Computed values

GeSiCSn (Pmm2), (100) surface, 16.2 Å film by HSE06 hybrid DFT → electron work function 4.79 eV
Ru3Rh2CoAl6(001) surface (Immm, #71), 6.3 Å film by DFT (PBEsol) → electron work function 4.82 eV
Cd2OSe(100) surface (Pnma, #62), 9.0 Å film by DFT (PBEsol) → electron work function 4.80 eV
BaSrPd2P2(11-20) surface (P-3m1, #164), 4.1 Å film by mBEEF → electron work function 2.46 eV
vanadium(IV) oxide (VO2) (I4/m, #87), (100) surface plane, 15.0 Å film by DFT (PBEsol) → electron work function 5.58 eV; vs experimental value: VO2 (P21/c): work function = 4.81 eV
Ta7Mo(100) surface (I4/mmm, #139), 11.5 Å film by r2SCAN meta-GGA → electron work function 4.80 eV
LaZn2GaGe (Imm2), (100) surface, 8.5 Å film by BLYP → electron work function 3.23 eV
CaPtSi(001) surface (P2_13, #198), 6.3 Å film by DFT (PBEsol) → electron work function 3.86 eV
TaW2Mo(110) surface (Fm-3m, #225), 4.5 Å film by r²SCAN+SOC → electron work function 4.58 eV
Sc4Ir2Rh(0001) surface (R-3m, #166), 7.3 Å film by r²SCAN+D3(BJ)-ATM+SOC → electron work function 2.77 eV
manganese aluminum (MnAl) (P4/mmm, #123), (101) surface plane, 10.7 Å film by DFT (PBEsol) → electron work function 4.67 eV
FeCo2Pt, (100) thin film, about 7 Å thick, with Ru for the outermost Fe by HSE06 hybrid DFT → electron work function 4.60 eV
Y2NiZn(110) surface (P4/mmm, #123), 4.8 Å film by DFT-LDA → electron work function 3.38 eV
CoPt2Cu4(100) surface (Immm, #71), 6.7 Å film by WC → electron work function 4.59 eV
Co3CuAl4(110) surface (P2/m, #10), 4.6 Å film by DFT (PBEsol) → electron work function 4.59 eV
CoNi2Cu(110) surface (P4/mmm, #123), 7.0 Å film by r2SCAN meta-GGA → electron work function 4.69 eV
SrPt2As2(010) surface (P2_1/c, #14), 8.9 Å film by DFT (PBEsol) (remark: doubtful: the cells may differ in a second way, such as a distortion that only some of them made, so their differences needn't come from the stated change) → electron work function 3.98 eV
HfNiSi3(010) surface (Cmmm, #65), 10.1 Å film by DFT (PBEsol) → electron work function 5.38 eV
Ag2Al(101) surface (P4/nmm, #129), 11.1 Å film by AM05 → electron work function 4.01 eV
Y3Ag2Si4 (C2/m), (010) surface, 4.2 Å film by r2SCAN meta-GGA → electron work function 4.01 eV
V5WRu4(110) surface (P4/mmm, #123), 4.2 Å film by BEEF-vdW → electron work function 4.74 eV
V4Pd5(001) surface (I4/mmm, #139), 5.5 Å film by r2SCAN meta-GGA → electron work function 4.41 eV
Sc5Co2(110) surface (C2/c, #15), 10.8 Å film by BEEF-vdW → electron work function 3.26 eV
CrIr4(001) surface (I4/m, #87), 3.8 Å film by LDA+SOC (remark: doubtful) → electron work function 5.49 eV